CrRu2 in C2/m, (100) surface, 13.9 Å film | v2-sregTM | work function φ: 4.52 eV
SrRu2O6 (10-11) surface in P6_3/mcm, film 4.1 angstroms in thickness | mBEEF | valence band maximum below the vacuum level: 6.01 eV
γ-MoC in P-6m2 | HSE03 | average DOS within approximately ±0.4 eV of the Fermi level: 0.178 states/eV per atom
Fe4Zn3, (001) film, t_film ≈ 10 Å, surface ∥ parent {100}_cubic | PBEsol | average DOS within approximately ±0.2 eV of the Fermi level: 0.824 states/eV per atom | near-EF spin polarization: 26.75 % | largest atomic spin magnetic moment: 2.217 μ_B
CsNa2H2F in Immm, (010) surface, 9.2 Å film | r2SCAN+rVV10 | electron affinity: 0.44 eV
LaYSbO2 in I4mm, N substitutional on O (N_O), 1 in every 10 substituted | HSE06 (remark: doubtful: it includes the strain energy of another functional's geometry) | ΔE_sub: 4.62 eV
Ta2WB2 (100) surface in P4/mbm, film 18.2 angstroms in thickness | PET-OMat-S (machine-learned potential) | surface formation energy: 3.51 J/m^2
KRuTeO6 in P312, neutral O vacancy (V_O), supercell size: 27 atoms | r2SCAN+D3(BJ) (remark: not the ground state) | net magnetic moment of the simulation cell (spin only): 7 μ_B | largest atomic spin magnetic moment: 1.670 μ_B
Pt2Al in Pnma | LDA | average DOS within approximately ±0.4 eV of the Fermi level: 0.361 states/eV per atom
CrSCl in Pmmn | r2SCAN+rVV10 | volume: 19.9 Å³ per atom
CaNi2P4 in Fddd, (010) surface, 11.5 Å film | r2SCAN | surface formation energy: 1.08 J/m^2
HfTiSSe3 in Pm, sheet, 3 layers | HISS+SOC | calculated minimum direct band gap: 0.815 eV
LiCrGe2O6 in C2/c, (001) surface, 10.2 Å film | r2SCAN | electron affinity: 4.91 eV
Cs2MoOBr5 in I4mm | r2SCAN+D3(BJ) (remark: doubtful: it includes the strain energy of another functional's geometry) | formation energy: -1.71 eV/atom
Ag2HgGeO2Te2 in C2 | LDA | calculated band gap: 0.00 eV
NpSbSe in P4/nmm | PBEsol+SOC | average DOS within approximately ±0.4 eV of the Fermi level: 1.743 states/eV per atom | largest atomic spin magnetic moment: 3.352 μ_B | maximum on-site orbital magnetic moment (absolute value): 3.205 μ_B
ScHfIr2 in I4/mmm | PBEsol | elastic modulus C13: 172.9 GPa | elastic modulus C33: 288.5 GPa | elastic modulus C44: 85.26 GPa | ν (Hill average): 0.338 | polycrystalline longitudinal sound velocity: 4.457 km s⁻¹ | isotropic aggregate VS: 2.205 km s⁻¹
BaCu2Al (11-20) surface in R-3m, film 12.8 angstroms in thickness | BEEF-vdW (remark: doubtful) | average DOS within approximately ±0.2 eV of the Fermi level: 0.786 states/eV per atom
TiTa3Co8 in P-4m2 | PBEsol | average DOS within approximately ±0.4 eV of the Fermi level: 1.398 states/eV per atom | near-EF spin polarization: -11.25 % | largest atomic spin magnetic moment: 0.348 μ_B
CuAl7 in P4/mmm, Li substitutional on Cu (Li_Cu), 1 in every 4 substituted | r2SCAN+rVV10 (remark: doubtful) | average DOS within approximately ±0.4 eV of the Fermi level: 0.325 states/eV per atom
TaNb2Mo2W in C2/m | r2SCAN | mean Mo–neighbor distance (8 nearest neighbors): 2.787 Å | mean W–neighbor distance (8 nearest neighbors): 2.796 Å
Nb2WMoSe8 in P3m1, neutral Se vacancy (V_Se) (site 4 of 8), supercell size: 36 atoms | r2SCAN+rVV10 | average DOS within approximately ±0.4 eV of the Fermi level: 0.406 states/eV per atom
ZrPdIn5 in P4/mmm | HSE06 | bulk modulus B: 82 GPa
FrRb2Ag3Sb2 in R-3m, neutral Sb antisite on the Ag site (Sb_Ag), supercell size: 32 atoms | rVV10 (remark: doubtful: the moment doesn't fit the electron count, so bands are partly filled on this k-mesh) | net magnetic moment of the simulation cell (spin only): 0.866 μ_B | largest atomic spin magnetic moment: 0.148 μ_B
fluorite-type RaF2 (110) surface, film 11.2 angstroms in thickness | HSEsol | calculated band gap: 6.83 eV
LaO2 (010) surface in C2/m, film 8.2 angstroms in thickness | PET-OMAD-S+D3(BJ) (machine-learned potential) | surface formation energy: 0.93 J/m^2
V3Mn2Co in P4/mmm | PBEsol | average DOS within approximately ±0.2 eV of the Fermi level: 0.708 states/eV per atom | near-EF spin polarization: 48.04 % | polycrystalline shear modulus in the Voigt-Reuss-Hill approximation: 104.8 GPa | Young's modulus (Voigt–Reuss–Hill average): 275.9 GPa | elastic modulus C11: 437.3 GPa | elastic modulus C12: 154.3 GPa
SrCa3Pt2Pd in R3m | PET-OMat-S (machine-learned potential) | isotropic aggregate VS: 1.753 km s⁻¹ | Debye temperature ΘD from the average sound velocity: 198.2 K
Zr3Mn2Au in P4/mmm | PBEsol | formation energy: -0.25 eV/atom
MgHfPtPd in F-43m, (110) surface, 9.1 Å film | PBEsol | surface formation energy: 1.55 J/m^2
C15 NbCo2, Si substitutional on Co (Si_Co), 1 in every 16 substituted | LDA (remark: doubtful: it includes the strain energy of another functional's geometry) | ΔE_sub: -1.84 eV
HfTiNi2Ge4 in P4mm, Ta substitutional on Hf (Ta_Hf), 1 in every 4 substituted | optB86b-vdW | average DOS within approximately ±0.4 eV of the Fermi level: 0.670 states/eV per atom